Computed values

m-HfO2, pair made of a vacancy on the O sublattice and La incorporated on the Hf sublattice (V(O)–La(Hf)), charge +2, spin 1/2, on the O site with 3 Hf at a mean 2.08 Å, about C1 symmetry, nucleus: O with 3 Hf at 2.04 to 2.14 Å, 2.77 Å from the atom with the most spin | hybrid DFT (HSE06) | isotropic ¹⁷O hyperfine constant A_iso -6.35 MHz | anisotropic part b of the ¹⁷O hyperfine interaction (A∥ = a_iso + 2b) -6.63 MHz | ¹⁷O nuclear quadrupole coupling e²Qq/h -0.90 MHz | quadrupole asymmetry parameter 0.82 | spin density integrated over the atom's Voronoi cell 0.037 electrons | integrated s spin density inside the atomic PAW sphere 0.001 electrons